Computed values

Zr$_{2}$B$_{2}$C (space group R$\bar{3}$m, No. 166) / r2SCAN meta-GGA / compression modulus: 233 GPa
WSi2 (space group Cccm) / r2SCAN meta-GGA / compression modulus: 236 GPa [experimental value: WSi2 (I4/mmm): bulk modulus 222 GPa]
TiMn$_{20}$Si$_{7}$ (space group R$\bar{3}$, No. 148) / r2SCAN meta-GGA / compression modulus: 198 GPa
silver aluminate (space group Pna2$_{1}$, No. 33) / r2SCAN meta-GGA / compression modulus: 122 GPa
YMnC$_{2}$ (space group Cmcm, No. 63) / r2SCAN meta-GGA / compression modulus: 173 GPa
YSc$_{2}$Se$_{3}$ (space group P$\bar{3}$m1, No. 164) / DFT (PBEsol) / compression modulus: 89 GPa
TaW3 (space group P4/mmm) / DFT (PBEsol) / compression modulus: 295 GPa
Ba$_{9}$O$_{8}$ (space group I4/mmm, No. 139) / r2SCAN+rVV10 / compression modulus: 66 GPa
breyite (calcium metasilicate) (space group P$\bar{1}$, No. 2) / r2SCAN meta-GGA / compression modulus: 83 GPa [experimental value: CaSiO3 (perovskite, Pm-3m): bulk modulus 232 GPa (298 K, isothermal)]
MgZrIrGa (space group P$\bar{3}$, No. 147) / r2SCAN meta-GGA / compression modulus: 110 GPa
CsNb2O6 (space group Fd-3m) / r2SCAN meta-GGA / compression modulus: 104 GPa
La$_{2}$Be$_{3}$B$_{6}$O$_{15}$ (space group Cc, No. 9) / r2SCAN+rVV10 / compression modulus: 168 GPa
AlHf$_{4}$N$_{5}$ (space group P3m1, No. 156) / r2SCAN meta-GGA / compression modulus: 252 GPa
CsKPdP$_{2}$ (space group Cmcm, No. 63) / r2SCAN+rVV10 / compression modulus: 29 GPa
Fe$_{3}$GaAsTe$_{3}$ (space group P$\bar{3}$m1, No. 164) / r2SCAN meta-GGA / compression modulus: 31 GPa
Cd$_{2}$AsI (space group Pna2$_{1}$, No. 33) / r2SCAN+rVV10 / compression modulus: 31 GPa
ilmenite potassium metaantimonate / r2SCAN+rVV10 / compression modulus: 82 GPa
half-Heusler MnNiSb / r2SCAN meta-GGA / compression modulus: 111 GPa
Na$_{2}$TaNbO$_{4}$ (space group P$\bar{6}$m2, No. 187) / r2SCAN meta-GGA / compression modulus: 167 GPa
Ba2Pr3Cu4 (space group Immm) / r2SCAN+rVV10 / compression modulus: 25 GPa
Cs6CdPb8 (space group Pa-3) / r2SCAN+rVV10 / compression modulus: 10 GPa
Co4Cr2O9 (space group Pbcn) / r2SCAN meta-GGA / compression modulus: 264 GPa
BeAlB (space group F$\bar{4}$3m, No. 216) / r2SCAN+rVV10 / compression modulus: 146 GPa
LaBi$_{3}$Ge$_{3}$Se$_{3}$S$_{9}$ (space group Cc, No. 9) / r2SCAN meta-GGA / compression modulus: 29 GPa
Fe$_{2}$Cr$_{3}$O$_{12}$ (space group R$\bar{3}$, No. 148) / r2SCAN+U / compression modulus: 25 GPa
KVMo2Se6 (space group P-62m) / r2SCAN meta-GGA / compression modulus: 37 GPa
V$_{2}$MoSi (space group P4$_{2}$/mmc, No. 131) / r2SCAN meta-GGA / compression modulus: 228 GPa
NaMnTe$_{2}$ (space group P$\bar{3}$m1, No. 164) / r2SCAN meta-GGA / compression modulus: 35 GPa
Sr$_{4}$Mg$_{8}$In$_{3}$Ga$_{3}$Al$_{2}$N$_{16}$ (space group Cm, No. 8) / r2SCAN meta-GGA / compression modulus: 123 GPa
As$_{2}$Se$_{2}$S (space group R$\bar{3}$m, No. 166) / r2SCAN+rVV10 / compression modulus: 41 GPa
CuAu$_{2}$NbTeSe$_{3}$ (space group Cm, No. 8) / r2SCAN meta-GGA / compression modulus: 35 GPa
HgBe$_{4}$I$_{10}$ (space group I$\bar{4}$, No. 82) / r2SCAN meta-GGA / compression modulus: 4 GPa